Calculated properties

Compound, Space group, Functional, Result
Sr2MnNpSe5, Cmc21, r2SCAN+rVV10, 3d orbital population per Mn atom (occupied states) 5.3; normalized first moment of the occupied Mn 3d projected density of states about the VBM -3.05 eV; 6d orbital population per Np atom (occupied states) 2.3; 5f orbital population per Np atom (occupied states) 4.0; normalized first moment of the occupied Np 5f projected density of states about the VBM -1.28 eV; 4p orbital population per Se atom (occupied states) 4.9
monoclinic Ba3Co2RuO9, Cm, r2SCAN+U, 5p orbital population per Ba atom (occupied states) 5.9; normalized first moment of the occupied Ba 5p projected density of states about the VBM -11.05 eV; 3d orbital population per Co atom (occupied states) 7.0; normalized first moment of the occupied Co 3d projected density of states about the VBM -3.17 eV; 4d orbital population per Ru atom (occupied states) 5.6; normalized first moment of the occupied Ru 4d projected density of states about the VBM -4.14 eV
Hf4AuC2Bi, P-6m2, r2SCAN, 6s orbital population per Bi atom (occupied states) 1.7; E_F-referenced center of mass of the occupied Bi 6s partial DOS -12.04 eV; 6p orbital population per Bi atom (occupied states) 3.4; E_F-referenced center of mass of the occupied Bi 6p partial DOS -4.06 eV
Mg2Rh5B2As, P4/mbm, r2SCAN, 4p orbital population per As atom (occupied states) 3.5; E_F-referenced center of mass of the occupied As 4p partial DOS -5.23 eV
rhombohedral ScRh4Zn3, R-3m, r2SCAN, 3d orbital population per Sc atom (occupied states) 1.9; E_F-referenced center of mass of the occupied Sc 3d partial DOS -2.53 eV; 4d orbital population per Rh atom (occupied states) 8.6; E_F-referenced center of mass of the occupied Rh 4d partial DOS -2.11 eV; 3d orbital population per Zn atom (occupied states) 10; E_F-referenced center of mass of the occupied Zn 3d partial DOS -6.79 eV
monoclinic TlGeF5, C2/c, r2SCAN, 4p orbital population per Ge atom (occupied states) 0.7; normalized first moment of the occupied Ge 4p projected density of states about the VBM -5.11 eV; 2p orbital population per F atom (occupied states) 5.6; normalized first moment of the occupied F 2p projected density of states about the VBM -3.07 eV
rhombohedral BaCd2(AsO4)2, R-3, r2SCAN, 4p orbital population per As atom (occupied states) 1.2; normalized first moment of the occupied As 4p projected density of states about the VBM -4.31 eV; 2p orbital population per O atom (occupied states) 5.1; normalized first moment of the occupied O 2p projected density of states about the VBM -2.19 eV
tetragonal ScTi2AuN, P4/mmm, r2SCAN, 2p orbital population per N atom (occupied states) 4.2; E_F-referenced center of mass of the occupied N 2p partial DOS -5.06 eV